Computed values

| Crystal | Space group | Functional | Result |
|---|---|---|---|
| monoclinic Hf2Ti3In2 intermetallic | C2/m | r2SCAN | largest magnetic moment from the spin density integrated over an atomic sphere 1.13 μ_B |
| hexagonal titanium palladium antimonide TiPdSb | P-62m | r2SCAN | calculated SOC-corrected band gap 0.00 eV |
| tetragonal hafnium zirconium indium carbide HfZr2InC | P4/mmm | r2SCAN | R(450 nm) 60 %; R(550 nm) 48 %; R(633 nm) 44 %; R(650 nm) 44 % |
| monoclinic NiInSn3 intermetallic | C2/m | r2SCAN | volume-normalised absorption cross-section of a small spherical particle in water over 400–700 nm 8.2 μm²/μm³; volume-normalised absorption cross-section of a small spherical particle in water over 700–1350 nm 2.0 μm²/μm³ |